{"compound": "Al6Se5S", "space_group": "#8", "method": "r2SCAN+D4", "remark": "doubtful: it includes the strain energy of another functional's geometry", "enthalpy of formation [eV/atom]": -0.86}
{"compound": "HfTaMoC3", "space_group": "#12", "method": "PET-MAD-S 1.6 (machine-learned potential)", "enthalpy of formation [eV/atom]": -0.62}
{"compound": "Zr3TiGaAl3", "space_group": "#6", "method": "DFT-PBE", "enthalpy of formation [eV/atom]": -0.44}
{"compound": "PdSe", "space_group": "Fm-3m", "method": "SevenNet-l3i5 (machine-learned potential)", "enthalpy of formation [eV/atom]": -0.22}
{"compound": "PtFe6Ge2O9", "space_group": "#121", "method": "PBE+U", "enthalpy of formation [eV/atom]": -1.36}
{"compound": "NbVC2", "space_group": "#123", "method": "MACE-MPA-0 (machine-learned potential)", "enthalpy of formation [eV/atom]": -0.46}
{"compound": "Ca3AlNbO7", "space_group": "#107", "method": "SevenNet-l3i5 (machine-learned potential)", "enthalpy of formation [eV/atom]": -2.86}
{"compound": "ordered SnS0.25Se0.75", "space_group": "#123", "method": "PET-MAD-S 1.6 (machine-learned potential)", "enthalpy of formation [eV/atom]": -0.41}
{"compound": "TaSiC2", "space_group": "#156", "method": "MACE-MPA-0 (machine-learned potential)", "enthalpy of formation [eV/atom]": 0.33}
{"compound": "Ca4Cu2PbBi", "space_group": "#166", "method": "DFT-PBE", "enthalpy of formation [eV/atom]": -0.40}
{"compound": "Pt2Ni2SiGe3", "space_group": "#6", "method": "DFT-r2SCAN", "enthalpy of formation [eV/atom]": -0.41}
{"compound": "ZrSi2-type HfSi2", "method": "DFT-PBEsol", "enthalpy of formation [eV/atom]": -0.66}